Computed values

Formula	Case	Method	Remark	Piezoelectric constant e33 [C/m²]	Piezoelectric constant e31 [C/m²]	Piezoelectric constant e15 [C/m²]	Piezoelectric constant e31,f of a clamped film [C/m²]
(Be, Sn)-codoped w-GaN with Be on 12.5% and Sn on 12.5% of cation sites	stress-free, one quasi-random Ga36Be6Sn6N48 cell, single domain	r2SCAN+rVV10	not checked against measurements	0.89	-0.45	-0.29	-0.69